Computed values

clean Mo(110) vs. a-Si3N4 bearing 4.3 NH2/nm² and 4.3 NH/nm², initial uptake of MoO2Br2 after the inhibitor bis(dimethylamino)dimethylsilane (100 Pa; a full layer wherever it stays), precursor gas at 10 Pa by transition-state theory on rev-vdW-DF2//r2SCAN+rVV10 (no better than guessing on published processes) (remark: this method missed its lab check on sticking probabilities; first steps on ideal surfaces, not a film's selectivity; one patch of a glass that a learned potential made; the slab has a lower form; this approach missed its lab check on selectivity; uptake on Mo(110) is rough) → log10 of the uptake selectivity for Mo(110) over Si3N4 (ratio of rates) at 250 °C 0.0, log10 of the uptake selectivity for Mo(110) over Si3N4 (ratio of rates) at 400 °C 0.0, log10 of the uptake selectivity for Mo(110) over Si3N4 (ratio of rates) at 550 °C -0.1